calcium ferrite-type CaAl2O4 (Pnma)
functional: r²SCAN (on a learned potential's structures, which DFT didn't relax again where its forces were small, with any size correction from that potential's own relaxations)
migration barrier for interstitial Cu along the easiest path: 0.265 eV

orthorhombic zinc germanium nitride
functional: r²SCAN (on a learned potential's structures, which DFT didn't relax again where its forces were small, with any size correction from that potential's own relaxations)
migration barrier for interstitial Cu along the easiest path: 0.432 eV

AgC₂O₂ (P2₁/c, monoclinic)
functional: r²SCAN+rVV10 (on a learned potential's structures, which DFT didn't relax again where its forces were small, with any size correction from that potential's own relaxations)
remark: here with no correction for the supercell's size
migration barrier for interstitial Cu along the easiest path: 0.222 eV

Al3SiCN3 (Pm), ion: Cu, by: interstitial, directions: 1
functional: r²SCAN (on a learned potential's structures, which DFT didn't relax again where its forces were small, with any size correction from that potential's own relaxations)
migration barrier for interstitial Cu along the easiest path: 0.978 eV